At the r2SCAN meta-GGA level, URuH5 [Immm] shows a unscreened plasma energy of free electrons of 3.00 eV, a least unscreened plasma energy over polarisations of 0.33 eV, a lowest plasmon of 16.06 eV, a sunlight absorbed by an opaque piece of 63 %, a daylight through a 10 nm film of 63 % and a width of hyperbolic range of 1.12 eV.
At the r²SCAN+U level, BaCaCoF6 [P-31c] shows a nearest neighbours (Co–F) of 2.05 Å, a nearest neighbours (Ca–F) of 2.24 Å and a nearest neighbours (Ba–F) of 2.61 Å.
According to r²SCAN+U, K3PuSi2O7 [Cmcm] has an energy above hull of 0.0 meV/atom and a density of 4.16 g/cm³.
According to r2SCAN meta-GGA, Ca3Ir2Ge4 [C2/m] has a reflectance (450 nm) of 43 %, a reflectance (550 nm) of 44 %, a reflectance (633 nm) of 43 % and a reflectance (650 nm) of 44 %.